Computed values

crystal  symmetry  case  theory  remark  result
InGaZnO4  P2/m  Al on Zn's site next to a vacancy of In, Ga and Zn ordered in rows, charge -1, spin 1/2, on the In site with 6 O at a mean 2.19 Å, about Cs symmetry, nucleus: Ga with 5 O at 1.85 to 2.16 Å, 4.63 Å from the atom with the most spin, mean of 2 alike  PBEsol on HSE06 geometries  -  ⁶⁹Ga quadrupolar coupling constant CQ -16.7 MHz; local spin population from Voronoi analysis 0.000 electrons
beta-Ga2O3  C2/m  Mn on Ga's site, charge +1, spin 3/2, on the Ga site with 6 O at a mean 2.00 Å, about Cs symmetry, nucleus: Ga with 4 O at 1.82 to 1.89 Å, 3.31 Å from the atom with the most spin  DD-PBE0 on HSE06 geometries  -  ⁶⁹Ga quadrupolar coupling constant CQ 17.4 MHz; local spin population from Voronoi analysis 0.003 electrons
wurtzite gallium(III) nitride  P63mc, No. 186  titanium at the gallium position, charge 0, spin 1/2, about Cs symmetry, nucleus: Ga with 4 N at 1.94 to 1.96 Å, 3.23 Å from the atom with the most spin, mean of 2 alike  r2SCAN on HSE06 geometries  the sign means little, as η is near 1  ⁶⁹Ga quadrupolar coupling constant CQ 2.82 MHz